Computed values

a mean-field microkinetic model on rev-vdW-DF2 (worse than guessing on published processes) gives thermal ALD of Mo3Si on Si-terminated Mo3Si(110) from MoO2Br2, then Si2H6 (doses: 10 Pa for 2 s then 100 Pa for 10 s, with 5 s purges) (remark: this model missed its lab check; some by-products' volatility is assumed; saturation is unsure, as dense layers rebuild the surface; no growth of Mo3Si, with solid SiO2 favoured; that may be false, as this functional puts deposition too far uphill; not yet steady) a net growth per cycle of molybdenum at a deposition temperature of 100 °C of 0.015 atoms/nm² and a net growth per cycle of silicon at a deposition temperature of 100 °C of 0.031 atoms/nm².

a mean-field microkinetic model on r2SCAN+rVV10//rev-vdW-DF2 (worse than guessing on published processes) predicts that thermal atomic layer deposition of Mo on the (110) face of molybdenum by alternating exposures to bis(η6-toluene)molybdenum(0) and N$_{2}$H$_{4}$ (doses: 10 Pa for 2 s then 100 Pa for 10 s, with 5 s purges) (remark: this model missed its lab check; the model has no sink for the precursor's carbon, so any that stays limits growth; saturation is unsure, as dense layers rebuild the surface; no growth of Mo, with solid MoN favoured; that may be false, as this functional puts deposition too far uphill) has a net growth per cycle of molybdenum at a deposition temperature of 400 °C of 0.00 atoms/nm².